DFT results

1. tetragonal HgZnPd2Pt8 [I4/mmm, tetragonal], keeping the Pt8Ni2ZnHg lattice: r²SCAN D(E) averaged from about 0.4 eV below to about 0.4 eV above EF 1.019 states/eV per atom
2. tetragonal Bi2Mg2RbCs [P4mm, tetragonal]: HSE06 theoretical density 5.034 g/cc, mean nearest-neighbour distance 3.279 Å, average distance between Cs and its 13 nearest neighbours 4.143 Å, average distance between Rb and its 13 nearest neighbours 4.093 Å
3. orthorhombic InZnCuTi [Pmmm, orthorhombic]: PET-OMAD-S (machine-learned potential) isotropic shear modulus μ (Hill approximation) 47.82 GPa, Hill Young's modulus EH 125.3 GPa, Poisson's ratio (Voigt–Reuss–Hill average) 0.310, vL (polycrystal) 4.730 km/s, shear sound speed (polycrystalline) 2.483 km/s, Debye characteristic temperature from elastic data 330.8 K
4. tetragonal BiAg3S4 [I-42m, tetragonal]: PBEsol (remark: without LO-TO splitting) highest Γ-point phonon frequency 261 cm-1
5. tetragonal Zn3MnSe4 [P-42m, tetragonal]: HISS electron effective mass m* 0.17 m_e
6. tetragonal AlLa4Mg [P4/mmm, tetragonal]: r2SCAN+D4 volume per atom 31 Å³/atom
7. trigonal SnB2O3F2 [P31m, trigonal]: rVV10 B0 71 GPa
8. InAl3As2Sb2 [R3m]: TASK computed minimum direct band gap 1.423 eV
9. LiAgF2 [P63/mmc]: PET-MAD-S 1.6 (machine-learned potential) volume per atom 11 Å³/atom
10. tetragonal In3Er2La [P4/mmm, tetragonal]: LDA magnetic moment 0.8 μB per atom
11. cubic LiNaS [F-43m, cubic]: r²SCAN volume per atom 19 Å³/atom
12. orthorhombic NiMnBaSbAs [C2221, orthorhombic]: PBEsol D(E) averaged from about 0.4 eV below to about 0.4 eV above EF 0.682 states/eV per atom, electron spin polarization in an energy window around EF 7.66 %, isotropic shear modulus μ (Hill approximation) 23.48 GPa, Hill Young's modulus EH 62.02 GPa, maximum zone-centre vibrational frequency of the computational cell 268.8 cm-1, highest spin magnetic moment among all atomic sites 3.029 μB
13. orthorhombic Tl2Pt2AgLa [Cccm, orthorhombic]: mBEEF volume per atom 22 Å³/atom
14. orthorhombic Ti2TaHfN4 [Pmm2, orthorhombic]: PET-MAD-S 1.6 (machine-learned potential) (remark: without LO-TO splitting) highest Γ-point phonon frequency 696 cm-1
15. rhombohedral Ag3SeF [R3, rhombohedral], keeping the Ag3SF lattice: PBEsol computed bandgap 0.5 eV
16. V3Al [Pm-3n]: GAM (remark: without LO-TO splitting) highest Γ-point phonon frequency 362 cm-1
17. tetragonal HfOTe [P4/nmm, tetragonal]: PBEsol computed minimum direct band gap 1.068 eV
18. cubic Rh3HfB [Pm-3m, cubic]: N12-SX computed bandgap 0.0 eV
19. tetragonal Cu2NdGe2 [I4/mmm, tetragonal]: r²SCAN volume per atom 17 Å³/atom
20. monoclinic NbAg3S2TeSe [Cm, monoclinic]: PBEsol E_f -0.4 eV atom⁻¹
21. orthorhombic ScYGe2 [Amm2, orthorhombic]: HSE06 B0 91 GPa
22. tetragonal AlTiHf2 [P4/mmm, tetragonal]: rev-vdW-DF2 E_f -0.2 eV atom⁻¹
23. orthorhombic Ag3Ba2P [Pmm2, orthorhombic]: r2SCAN+rVV10 D(E) averaged from about 0.2 eV below to about 0.2 eV above EF 0.406 states/eV per atom
24. NaAlSe2 [I-42d]: r²SCAN average high-frequency dielectric constant 4.303, n∞ (orientational average) 2.074, ne − no 0.003
25. hexagonal SnRuZr [P-62m, hexagonal], keeping the ZrRuAl lattice: PBEsol D(E) averaged from about 0.2 eV below to about 0.2 eV above EF 0.652 states/eV per atom, electron spin polarization in an energy window around EF 6.16 %, highest spin magnetic moment among all atomic sites 0.185 μB
26. trigonal K5RbP2 [P3m1, trigonal], biaxially strained by +0.75% in the (0001) plane: LDA E(ε) − E(0) 0.452 meV per atom, mean in-plane stress (negative in compression) 0.325 GPa
27. tetragonal SnAlAgTe4 [I-4, tetragonal]: LDA volume per atom 32 Å³/atom
28. tetragonal Rh3Nb2Mg [P4/mmm, tetragonal]: PBEsol E_f -0.4 eV atom⁻¹
29. monoclinic Sn2Ge2Se2STe [Pm, monoclinic]: r²SCAN (remark: doubtful: it includes the strain energy of another functional's geometry) E_f -0.3 eV atom⁻¹
30. rhombohedral ZnCd3Te4 [R3m, rhombohedral]: MACE-MPA-0 (machine-learned potential) isotropic shear modulus μ (Hill approximation) 13.04 GPa, Hill Young's modulus EH 34.88 GPa, elastic constant C11 56.30 GPa, elastic constant C12 26.45 GPa, elastic constant C13 22.68 GPa, elastic constant C33 66.11 GPa
31. rhombohedral Cd4MgSeTe4 [R3m, rhombohedral]: rev-vdW-DF2 orientationally averaged effective hole mass (harmonic average) 0.146 m_e
32. orthorhombic CuSi2P3 [Imm2, orthorhombic], biaxially strained by -3% in the (100) plane: r²SCAN (remark: without LO-TO splitting) highest Γ-point phonon frequency 558 cm-1